MgO(100), clean surface, band of the Si-C stretch of CH3 bonded to Mg and Si (mixed with the symmetric Si-C stretch of CH3 bonded to Si; one mode per cell) at the reacting site after the step SiMe3(NMe2) → SiMe3* + NMe2*, A_cell = 1.4 nm² by rev-vdW-DF2 (remark: such values missed their lab check in r2SCAN+rVV10; the product may have lower forms) -> wave number (harmonic) 583 cm⁻¹
gas-phase protolysis Ru(acac)2(CO)2 + N2H4 → Ru(NH2NH)(acac)(CO)2 + Hacac, Hacac: acetylacetone (enol), acac: acetylacetonate by PBE0-D3(BJ)//ωB97X-D3(BJ) (remark: the same calculation in ωB97M-V missed its lab check on activation energies) -> enthalpy barrier at 298 K with respect to the free reactants on the singlet potential energy surface 82.6 kJ/mol
(110) face of In₀.₅Ga₀.₅As with no preadsorbed species, etch step *AsH2 + *AsH → *As + AsH3(g) (AsH3 forming from AsH2 and a neighbouring AsH; once the site has reacted with 3 HCl), 1.46 nm² slab model by HSE06-D3(BJ)//r2SCAN+rVV10 (remark: its k-points omit Γ, so the gap may be too wide; other bonds change too; the alloy is an ordered stand-in; the product's form varies between like surfaces) -> calculated thin-slab E_gap incl. surface states after reaction and desorption of any volatile product 2.04 eV, slab HOMO energy vs. vacuum after reaction, with any gas-phase product removed -6.17 eV, position of the slab's lowest empty electronic level after the step and loss of any gaseous product (vacuum level set to zero) -4.13 eV
first intermediate in the aqueous oxidation of the Ge-Si bond of Ge(SiH3)(OH)F-SiH3 (a cluster model of SiGe) by HO2⁻, 3 further explicit waters, etchant at 1 mol/L, multistep oxidation; at this point: with the bond whole by B3LYP-D4/C-PCM -> Ge–Si_LG distance (LG: leaving group) 2.755 Å